Simulation summary

## HfCu (Pmma), on the lattice of HfPd
DFT (r2SCAN) results
density of states N(E) averaged over approximately E_F ± 0.2 eV: 1.240 states/eV per atom
mean Fermi velocity ⟨v_F⟩: 2.343 10⁵ m/s
intraband plasma frequency ω_p (isotropic average): 3.876 eV
direction-averaged ρλ: 10.75 10⁻¹⁶ Ω m²

## trigonal BeHg₂ZnS₄ (P3m1)
MS-PBEl results
hole eff. mass (directional harmonic avg.): 0.345 m₀